1. a-Si₃N₄ with an areal density of 4.3 per nm² for NH₂ and 4.3 per nm² for NH, reaction Mo(CO)6 → MoC6O6(NH2)* (in which the surface's Si-N bond parts, with what it took from the surface in brackets) at a full inhibitor layer of methanesulfonic acid (bound by MeSO3H + NH2* → CH3SO3* + NH3; 3.4 per nm²), less one molecule per cell,, 1.16 nm² periodic slab, gas held at 10 Pa: transition-state theory on rev-vdW-DF2//r2SCAN+rVV10 (remark: not checked against measurements; its edge-sharing tetrahedra may be unusually reactive; one patch of a glass that a learned potential made; the slab has a lower form; with estimated vibrations) decadic logarithm of the rate coefficient in s⁻¹ for reaction out of the adsorbed state at 250 °C -8.0
2. reaction CH₂=NH(g) + e⁻ → HCNH⁺(g) + H⁻(g) + e⁻, parent molecule: methanimine: r2SCAN-D4//ωB97X-D3(BJ) (remark: not checked against measurements) thermodynamic energy threshold E_thr at 0 K 10.50 eV
3. (111) surface of silicon with one H atop every top-layer Si atom, etch step F2(g) → F (on a further H) + F (on a further Si), with the surface's Si-H parted, which frees HF (the first reaction of F2 near the Si-Si back bond of (*Si)SiF3; once the site has reacted with 2 HF), A = 1.15 nm² per surface cell: HSE06-D3(BJ)//r2SCAN+rVV10 with a ωB97M-V cluster correction (remark: not checked against measurements) E(product) − E(separated reactants) -6.96 eV
4. a-Al₂O₃ (7.2 F/nm²), C atom (bonded to H, 2 C and Co; one of 5 alike) of intact adsorbed CoCp(CO)2, coverage 0.90 × 10¹⁴ cm⁻²: r2SCAN ΔSCF on r2SCAN+rVV10 geometries (remark: not checked against measurements; one small patch, and a learned potential made the glass; the surface is metastable, as it has a lower form; a bond of the surface opens) core-level C 1s binding-energy shift (relative to C bonded to H, 2 C and Co in gaseous CoCp(CO)2) 0.10 eV, initial-state part of the C 1s shift (relative to C bonded to H, 2 C and Co in gaseous CoCp(CO)2) 0.82 eV, final-state (screening) part of the C 1s shift (relative to C bonded to H, 2 C and Co in gaseous CoCp(CO)2) -0.72 eV
5. gaseous Rh(CO)3, name: tricarbonylrhodium: ωB97M-V//ωB97X-D3(BJ) energy of the relaxed cation relative to the cation at the neutral geometry -0.45 eV, ΔE_relax (anion, neutral geometry → anion geometry) -0.58 eV
6. SiF4 adsorbed on Ni/Si-terminated NiSi(111): rev-vdW-DF2 (remark: this method missed its lab check) adsorption energy E_ads (negative = bound) -0.22 eV, reaction energy to form it from the gases HF, SiH₄ and H₂ -5.37 eV
7. reaction Ru(CH3)Cp(CO)2* + O* → Ru(cyclo[CCHCHCHCH])(CH3)(CO)2* + OH* on Ru(0001): RPBE//rev-vdW-DF2 (remark: this method puts whole depositions too far uphill) reaction energy relative to isolated adsorbed species, without coadsorbate interactions -0.45 eV
8. OH-terminated amorphous HfO₂ (6.7 OH nm⁻²), reaction O-H* + Hf(NMe2)4 → O-Hf(NMe2)3* + HNMe2 (Hf(NMe2)4 = tetrakis(dimethylamido)hafnium) at a full inhibitor layer of 1,2,4-triazole (bound by triazole + OH* → C2H2N3* + H2O; 4.2 per nm²), less one molecule per cell,, 1.19 nm² periodic slab, gas held at 10 Pa: transition-state theory on r2SCAN+rVV10 (remark: not checked against measurements; from a constrained structure, not a true saddle; one patch of a glass that a learned potential made; the top may be a constrained point on the way into the layer; with estimated vibrations) Arrhenius E_a of the reaction from the adsorbed state at 250 °C 0.53 eV, log10(A / s⁻¹) for the reaction from the adsorbed state at 250 °C 13.1, decadic logarithm of the rate coefficient in s⁻¹ for reaction out of the adsorbed state at 250 °C 7.9, log10 of the back-reaction rate constant in s⁻¹ at 250 °C 3.8, log10 of the fraction of impinging molecules that react at 250 °C -6.9
9. gaseous (CH2SiH2)3, name: 1,3,5-trisilacyclohexane: PBE0-D3(BJ)//ωB97X-D3(BJ) vertical ionisation energy (VIE) 9.87 eV, AIE 9.18 eV
10. elementary step *H₂O + *O → 2 *OH over Rh(111): harmonic transition-state theory on r2SCAN+rVV10//rev-vdW-DF2 (remark: the same calculation in rev-vdW-DF2 missed its lab check on barriers; the slab's lower magnetic state isn't used) common logarithm of the rate constant of the back reaction in s⁻¹ per site, at 300 °C and unit coverages 10.8
11. α-cristobalite SiO2(101) with 4.9 single silanols per nm², band of the antisymmetric Si-O stretch of O bonded to two Si (one mode per cell) at the reacting site before the step O-SiH2I* + H2O → O-SiH2(OH)* + HI (earlier: SiH2I2 binds at O-H and loses I as HI), 1.6 nm² cell: r2SCAN+rVV10 (remark: such values missed their lab check in r2SCAN+rVV10) band position (harmonic approximation) 1172 1/cm, harmonic vibrational frequency upon H-to-D isotopic substitution 1167 1/cm
12. the reaction cyclo[CH2CH2CH2CH2CH2CH]* → cyclo[CH2CH2CH2CH2CHCH]* + H* on Si-terminated tetragonal MoSi2(112): r2SCAN+rVV10//rev-vdW-DF2 (remark: not checked against measurements) reaction energy relative to isolated adsorbed species, without coadsorbate interactions 0.21 eV
13. palladium ad-atom on a single freestanding sheet of 2H-phase MoSe₂: rev-vdW-DF2 lowest-energy charge state for a mid-gap Fermi level 0.00 e
14. ZnS in F-43m, coherent twin boundary on (111), a rotation twin, with 2×10²⁰ free holes per cm³: PBEsol on r2SCAN geometries (remark: not checked against measurements) planar fault energy 6.1 mJ/m²
15. gaseous CF3CHF, name: 1,2,2,2-tetrafluoroethyl radical: ωB97X-D3(BJ) Hirshfeld spin population of the CH fragment 0.74, net Hirshfeld spin on the carbon centre with no bonded hydrogen neighbours 0.07
16. gaseous Si(NC4H8), name: (pyrrolidino)silicon: ωB97M-V//ωB97X-D3(BJ) (remark: a ground state's spin is unsure) weight of Si-centered 3p orbitals in the relaxed anion's excess-electron orbital 82 %, weight of N-centered 2p orbitals in the relaxed anion's excess-electron orbital 8 %, fraction of the relaxed anion's excess-electron orbital outside the occupied free-atom shells 6 %, root-mean-square orbital radius r_rms of the excess electron (relaxed anion) 2.5 Å
17. the gas-phase ion-pair formation e⁻ + ZnMe(OCH2CF3) → Zn(OCH2CF3)⁻ + CH3⁺ + e⁻: r2SCAN-D4//ωB97X-D3(BJ) (remark: not checked against measurements) thermodynamic energy threshold E_thr at 0 K 11.18 eV
18. an isolated pair of neutral As and I atoms, lowest electronic state found, head-on collision, by centre-of-mass energy: scalar-relativistic ωB97M-V (remark: not checked against measurements) closest-approach distance at 1 eV 1.976 Å, closest-approach distance at 3 eV 1.886 Å, closest-approach distance at 10 eV 1.705 Å, closest-approach distance at 30 eV 1.472 Å, closest-approach distance at 100 eV 1.173 Å, closest-approach distance at 300 eV 0.915 Å
19. substitutional Fe on the W site with an adjacent H adatom in freestanding single-layer 2H-WSe₂: rev-vdW-DF2 (remark: the same atoms are lower as another defect; its spin or shape changed in this method; a lower bound, as the guest's own compounds aren't counted; not checked against measurements) neutral-state formation energy ΔH_f (W-rich limit, Fe in equilibrium with bcc Fe and H with H₂ gas) 2.65 eV, neutral-state formation energy ΔH_f (Se-rich limit, Fe in equilibrium with bcc Fe and H with H₂ gas) 1.17 eV
20. orthorhombic Pca2₁ ZrO₂, (001)-oriented layer strained biaxially by +1%, whole-crystal polarization flip where former spacer layers turn polar and former polar layers turn into spacers: r2SCAN+rVV10 (remark: not checked against measurements) switching barrier E_b 42.6 meV per formula unit, P_sp (half the switching charge along c) 49.9 μC cm⁻²
21. the reaction CH3C(CH3)NCCH2* → CH3C(CH2)NCCH2* + H* on Si-terminated CoSi2(111): rev-vdW-DF2 (remark: this method missed its lab check) activation energy from the adsorbed reactant 0.80 eV
22. lithium–iodine neutral-atom pair in isolation, unrestricted formalism, lowest electronic state obtained: scalar-relativistic r2SCAN spin-squared expectation value ⟨S²⟩ at 0.35 Å 0.00, spin-squared expectation value ⟨S²⟩ at 0.4 Å 0.00, spin-squared expectation value ⟨S²⟩ at 0.45 Å 0.00, spin-squared expectation value ⟨S²⟩ at 0.5 Å 0.00, spin-squared expectation value ⟨S²⟩ at 0.6 Å 0.00, spin-squared expectation value ⟨S²⟩ at 0.7 Å 0.00
23. the gas-phase dissociation AsFCl2⁻ → AsCl2⁻ + F: ωB97M-V//ωB97X-D3(BJ) (remark: not checked against measurements; a ground state's spin is unsure) dissociation energy at 0 K 4.36 eV
24. single Zn atom on suspended single-layer 1H-NbS₂ with one V_S in the top face: RPBE on rev-vdW-DF2 geometries (remark: the same calculation in r2SCAN+rVV10 missed its lab check) E_b at the lowest-energy site, relative to the free atom (positive = bound) 0.66 eV, ΔE_TS for atom permeation, referenced to the gas-phase atom 1.97 eV, energy at the global minimum site vs. adatom on the pristine sheet -0.04 eV, saddle-point energy for permeation through the sheet, relative to an adatom on the pristine sheet 2.59 eV